DFT results

We ran r2SCAN on an O atom (bonded to 1 In and 2 Ga; 2.65 Å from the defect) at an O vacancy holding one H (charge +1; as H on metal; the missing O was bonded to 2 Ga and 1 Zn; nearest metals Ga at 1.7 Å, Ga at 1.9 Å, Zn at 2.3 Å, Ga at 3.6 Å and In at 3.8 Å) in amorphous InGaZnO4 of low density (4.75 g/cm³) (remark: not checked against measurements; a learned potential made the glass; without the cell's charged background, about 0.2 eV higher per unit of positive charge; with the core hole its sign may differ) and found that its ΔEB(O 1s, initial state) with respect to the pristine-film O average is -0.22 eV and its ΔEB(O 1s, initial state) with respect to the same site in the defect-free cell is 0.31 eV.